First-principles data

Within DFT (r2SCAN), a neutral C vacancy in silver potassium carbonate (space group Pcca) (periodic cell with 24 atoms) is found to have a total magnetic moment per cell of 2 μ_B.
Within DFT-PBEsol, an In4AlP4Sb(100) slab (space group I-4m2) (d_slab = 8.4 Å) is found to have a surface energy σ of 0.62 J/m2.
A neutral Sr-on-Ca antisite defect in SrCaAuSi3 (space group Fmmm) (periodic cell with 24 atoms) was studied in hybrid DFT (HSE06), where its electronic DOS in a window of about ±0.4 eV centered on the Fermi energy equals 0.146 states/eV per atom.
A Pb substitutional on Se (site 2 of 2) in 2H ε-gallium monoselenide (1 out of 16) was studied in rVV10 (remark: doubtful), where its substitution energy E_sub equals 2.39 eV.